Simulation summary

DFT-r2SCAN predicts that HfSn3O8 in P2/c has a shear modulus of 90 GPa and a Young's modulus of 235 GPa.
DFT-r2SCAN predicts that La2MgNi2 in P4/mbm has a shear modulus of 21 GPa and a Young's modulus of 56 GPa.
DFT-r2SCAN predicts that Sr2LaIr8Ge6Si2Bi in P4/mmm has a shear modulus of 78 GPa and a Young's modulus of 195 GPa.
r2SCAN+rVV10 gives ordered IrSb1.5As1.5 in R-3 a shear modulus of 81 GPa and a Young's modulus of 201 GPa.
r2SCAN+U predicts that Ca3Mn2Si4O14 in C2/c has a shear modulus of 39 GPa and a Young's modulus of 102 GPa.
r2SCAN+U+rVV10 predicts that CuTcAsO7 in P-1 has a shear modulus of 34 GPa and a Young's modulus of 85 GPa.
DFT-r2SCAN predicts that Bi6UO12 in R-3 has a shear modulus of 28 GPa and a Young's modulus of 73 GPa.
DFT-r2SCAN predicts that Sc4Ag3Zn3 in P4/mmm has a shear modulus of 40 GPa and a Young's modulus of 104 GPa.
r2SCAN+rVV10 gives Sr4Sb6O19 in I23 a shear modulus of 52 GPa and a Young's modulus of 132 GPa.
DFT-r2SCAN predicts that Ir4B5 in P63/mmc has a shear modulus of 55 GPa and a Young's modulus of 155 GPa.
r2SCAN+rVV10 predicts that Sn(CN2)2 in Pbcn has a shear modulus of 21 GPa and a Young's modulus of 55 GPa.
DFT-r2SCAN gives BaCuAu in P63/mmc a shear modulus of 21 GPa and a Young's modulus of 55 GPa.
DFT-r2SCAN gives ZnInGeN3 in P21 a shear modulus of 80 GPa and a Young's modulus of 206 GPa.
DFT-r2SCAN gives ordered Ge0.7Si0.3O2 in Cmmm a shear modulus of 168 GPa and a Young's modulus of 418 GPa.
DFT-PBEsol predicts that HfNi2Cu4Ga6 in Immm has a shear modulus of 75 GPa and a Young's modulus of 191 GPa.
DFT-r2SCAN gives FeNi3Si2P10 in P-1 a shear modulus of 101 GPa and a Young's modulus of 246 GPa.
DFT-r2SCAN predicts that strontium metagermanate in P-1 has a shear modulus of 27 GPa and a Young's modulus of 71 GPa.
DFT-PBEsol gives ordered Ge0.5Si0.5O2 in C2221 a shear modulus of 30 GPa and a Young's modulus of 57 GPa.
DFT-r2SCAN predicts that Y2AlThN4H in I4/mcm has a shear modulus of 106 GPa and a Young's modulus of 264 GPa.
r2SCAN+rVV10 gives Mg2CdTe3 in Cmc21 a shear modulus of 13 GPa and a Young's modulus of 35 GPa.
DFT-r2SCAN gives MoSiSb in P4/nmm a shear modulus of 69 GPa and a Young's modulus of 178 GPa.
DFT-r2SCAN predicts that Cs2Nb7O18 in P-3m1 has a shear modulus of 43 GPa and a Young's modulus of 116 GPa.
DFT-r2SCAN predicts that Nb2SiC in P63/mmc has a shear modulus of 118 GPa and a Young's modulus of 299 GPa.
DFT-r2SCAN gives LiYGe in Pnma a shear modulus of 48 GPa and a Young's modulus of 114 GPa.